DFT results

At the r2SCAN and r2SCAN+rVV10 level, PuBr3-type neodymium tribromide shows an electronic permittivity of 4.20, an ionic permittivity of 4.04, a refractive index of 2.05, a birefringence of 0.214, a reflectance below the gap of 0.118 and an electronic polarisability of 14.7 Å³ per formula unit.